At the DFT-r2SCAN level, ZrCu6Al [P4/mmm] (on the lattice of ZrPt6Al) shows a B_0 of 64 GPa.

According to rev-vdW-DF2, TaMoS2Te2 [P3m1] has a formation energy per atom of -0.60 eV/atom.

According to DFT-PBEsol, WCo2Ni [I4/mmm] (at 5 GPa) has a density of states within about 0.4 eV of the Fermi energy of 1.085 states/eV per atom and a highest spin magnetic moment among all atomic sites of 0.303 Bohr magnetons.

According to DFT (LDA), CuZrP2 [P4/nmm] has a c33 of 242.0 GPa, a c44 of 66.74 GPa, a ν_VRH of 0.297, a v_L (polycrystal) of 6.409 km/s, a transverse elastic wave velocity in the polycrystal of 3.445 km/s and a Θ_D (elastic) of 471.7 K.

At the DFT-PBEsol level, Bi5As4Te [Immm] shows a density of states within about 0.2 eV of the Fermi energy of 0.351 states/eV per atom.

According to optB88-vdW+SOC, FeCl2F6 [R-3] has a highest spin magnetic moment among all atomic sites of 2.216 Bohr magnetons and a largest orbital moment magnitude on any atom of 0.100 Bohr magnetons.

According to r2SCAN+D3(BJ), C14H12O8S4 [P-1] (-2% biaxial strain in the (001) plane) (remark: doubtful) has a conduction-band effective mass of 3.49 m_0.

According to DFT-r2SCAN, WNi3 [P63/mmc] (+1.2% biaxial strain in the (11-20) plane) has a strain component in the direction normal to (11-20) of -0.961 %.